crystal, system, theory, result
solid Cu(C8H13N2)2 (C8H13N2 has SMILES CN=C(C)C=C1CCC[N-]1), "molecular crystal, space group Pbca, 8 formula units per primitive cell, an ordered model of a disordered crystal", rev-vdW-DF2, "mass per unit volume 1.412 g/cm^3; smallest lattice constant 10.612 Å; median(a, b, c) 14.861 Å; largest lattice constant 20.156 Å"
m-phase ZrO2 with P21/c symmetry, "lattice-matched to the polar phase's (101) plane under +3% biaxial strain, in its own preferred orientation by energy", r²SCAN+rVV10, volumetric mass density 6.087 g/cm^3; effective frequency of the polar phonons 354 1/cm